## tetragonal AgHoTe2 (P-42_1m, tetragonal)
GW (G₀W₀@r²SCAN) results
remark: 4f levels left out
computed least direct gap: 1.71 eV
quasiparticle weight at valence top: 0.78
quasiparticle weight at conduction bottom: 0.79
computed band gap with spin-orbit coupling: 1.59 eV
computed least direct gap with spin-orbit coupling: 1.64 eV

## Tl2O (R-3m)
GW (G₀W₀@r²SCAN) results
computed least direct gap: 1.19 eV
quasiparticle weight at valence top: 0.71
quasiparticle weight at conduction bottom: 0.79
computed band gap with spin-orbit coupling: 0.97 eV
computed least direct gap with spin-orbit coupling: 1.08 eV

## tetragonal InMgLiF6 (P4_2nm, tetragonal)
HSE06 results
computed least direct gap: 7.63 eV
computed band gap with spin-orbit coupling: 7.63 eV

## monoclinic UGa2TlBr8 (P2/m, monoclinic)
HSE06 results
computed least direct gap: 0.83 eV

## orthorhombic SnHfSe3 (Pnma, orthorhombic)
HSE06 results
computed least direct gap: 1.35 eV
computed band gap with spin-orbit coupling: 1.31 eV
computed least direct gap with spin-orbit coupling: 1.33 eV

## K2TaSbO6 (Fm-3m)
HSE06 results
computed least direct gap: 4.48 eV
computed band gap with spin-orbit coupling: 4.43 eV
computed least direct gap with spin-orbit coupling: 4.47 eV

## triclinic MoTlBr6 (P-1, triclinic)
HSE06 results
computed least direct gap: 1.00 eV

## 8H-SiC
GW (G₀W₀@r²SCAN) results
computed least direct gap: 4.21 eV
quasiparticle weight at valence top: 0.80
quasiparticle weight at conduction bottom: 0.83
expt.: SiC (3C, F-43m): smallest direct gap 6.0 eV (298 K)